First-principles data

Q: What does r²SCAN+rVV10 give for YSbAs₂ (Pm)?
A: The N(EF) with SOC is 0.04 per eV per atom.

Task: estimate the r²SCAN result for intermetallic Y₂Pd₁₂Sn₇ (P-3).
Answer: average partial charge on yttrium by Bader partitioning 1.73 e, average partial charge on palladium by Bader partitioning -0.54 e and average partial charge on tin by Bader partitioning 0.43 e

Q: What does r²SCAN give for KAsF₆ (potassium hexafluoroarsenate(V)) (R-3)?
A: The bulk elastic modulus is 21 GPa.

Q: What does r²SCAN give for Tc₂LaSi₂B (P4/mmm)?
A: The number of 3p electrons per silicon atom in filled states is 2.7, the EF-referenced center of mass of the occupied Si 3p partial DOS is -3.61 eV, the number of 2p electrons per boron atom in filled states is 2.3 and the EF-referenced center of mass of the occupied B 2p partial DOS is -3.90 eV.

Task: estimate the r²SCAN result for Sc4Rh3Pd (R-3m).
Answer: average partial charge on scandium by Bader partitioning 1.58 e, average partial charge on rhodium by Bader partitioning -1.63 e and average partial charge on palladium by Bader partitioning -1.42 e

Task: estimate the r²SCAN+rVV10 result for cesium iron telluride (Cs₂FeTe₃) (Cmcm).
Answer: net magnetization 0.00 μB per atom

Task: estimate the r²SCAN+rVV10 result for PuLaO₂Br₂ (P4mm).
Answer: average partial charge on lanthanum by Bader partitioning 2.08 e, average partial charge on plutonium by Bader partitioning 2.06 e, average partial charge on oxygen by Bader partitioning -1.33 e and average partial charge on bromine by Bader partitioning -0.74 e

Q: What does r²SCAN give for Ba2Ag6ZnSn (R-3m)?
A: The first-neighbor distance r(Ag–Zn) is 2.51 Å, the first-neighbor distance r(Ag–Sn) is 2.79 Å and the first-neighbor distance r(Ba–Ag) is 3.53 Å.

Task: estimate the r²SCAN result for yttrium aluminum boride (YAlB₄) (Cmmm).
Answer: heat of formation -0.54 eV atom⁻¹

Task: estimate the r²SCAN result for intermetallic BaRhAgSn₂ (I-4m2).
Answer: DOS at EF 0.72 per eV per atom

Task: estimate the r²SCAN result for BaSO₃ (barium sulphite) (Pm).
Answer: n-type DOS effective mass 4.3 m_0, effective DOS Nc (T = 300 K) 2.2e+20 per cm³, energy difference between the first and second conduction bands 0.19 eV, effective hole mass 3.3 m_0, hole DOS effective mass 3.9 m_0 and NV (300 K) 1.9e+20 per cm³

Task: estimate the r²SCAN result for sodium yttrium cadmium oxide (NaYCd₂O₄) (I4/mmm).
Answer: mh (∥ ab) 1.8 m_0 and hole eff. mass (c direction) 0.64 m_0

Q: What does r²SCAN give for scandium nickel boride (ScNi₂B) (P6₂22)?
A: The perceptual lightness L* is 77, the a* value is 2, the CIELAB b* is -2 and the CIE 1976 a,b chroma is 2.

Q: What does r²SCAN+rVV10 give for C₁₃H₆F₅N (P-1)?
A: The average Bader volume per C atom is 9.3 Å^3, the average Bader volume per H atom is 6.2 Å^3, the average Bader volume per N atom is 15.7 Å^3 and the average Bader volume per F atom is 15.1 Å^3.

Task: estimate the r²SCAN result for zirconium iron gallium boride (Zr₂Fe₅GaB₂) (P4/mbm).
Answer: net magnetization 0.00 μB per atom

Q: What does r²SCAN give for intermetallic Ti₅Ga₄ (P6₃/mcm)?
A: The number of 3d electrons per titanium atom in filled states is 2.9, the EF-referenced center of mass of the occupied Ti 3d partial DOS is -1.36 eV, the number of 4s electrons per gallium atom in filled states is 1.2, the EF-referenced center of mass of the occupied Ga 4s partial DOS is -6.53 eV, the number of 4p electrons per gallium atom in filled states is 2.5 and the EF-referenced center of mass of the occupied Ga 4p partial DOS is -2.53 eV.

Task: estimate the r²SCAN result for Mn₄GeS₈ (R-3m).
Answer: first-neighbor distance r(Mn–S) 2.38 Å and first-neighbor distance r(Ge–S) 2.53 Å

Q: What does r²SCAN give for intermetallic Mg₉InBi₂ (P4/mmm)?
A: The bare Drude plasma energy is 5.92 eV, the minimum unscreened ħω_p over polarizations is 5.25 eV, the lowest bulk plasmon energy is 11.92 eV, the −Re(ε)/Im(ε) at a wavelength of 633 nm is 0.55, the solar absorptance of an opaque sample is 26 % and the luminous transmittance T_lum for a 10 nm thin film is 15 %.

Task: estimate the r²SCAN result for MoNiAu2 (P4mm).
Answer: average Bader volume per Mo atom 14.0 Å^3, average Bader volume per Ni atom 11.5 Å^3 and average Bader volume per Au atom 17.6 Å^3

Q: What does r²SCAN+rVV10 shifted to the HSE06 gap give for calcium neptunium chloride (CaNpCl₆) (C2/m)?
A: The refractive index at 589 nm for light polarized along b is 1.76, the n(589 nm) at 37° from the a axis is 1.79 and the refractive index at 589 nm at 53° to the c axis is 1.81.

Q: What does HSE06 give for C₁₄H₁₃N₃O (P2₁)?
A: The theoretical Eg (direct) is 3.61 eV and the theoretical band gap including spin-orbit coupling is 3.61 eV.

Q: What does r²SCAN+rVV10 give for rubidium silver titanium selenide (Rb₂Ag₂TiSe₄) (C222)?
A: The number of 4p electrons per selenium atom in filled states is 4.9 and the centroid of the occupied Se 4p PDOS (E_VBM = 0) is -2.40 eV.

Task: estimate the r²SCAN+rVV10 result for C₃H₃CuN₂ (P2₁/c).
Answer: conduction-band effective mass 1.30 m_0

Q: What does HSE06 give for KMoBr6 (C2/c)?
A: The magnitude of the largest Mo magnetic moment within atomic spheres is 0.83 μ_B.